First-principles data

With rev-vdW-DF2, we obtain for one platinum atom incorporated substitutionally on the tantalum sublattice 0.9 Å beneath the epsilon-TaN(10-11) surface terminated by nitrogen (remark: a host atom moved far off its site) a height of the platinum atom over the uppermost atoms of the pristine surface of -1.20 Å, an off-site displacement of Pt of 0.38 Å, a d_min(Pt–N) of 2.20 Å, a d_min(Pt–Ta) of 2.55 Å, a Bader effective charge of Pt of -0.58 e and a maximum relaxation distance of any host atom of 1.44 Å.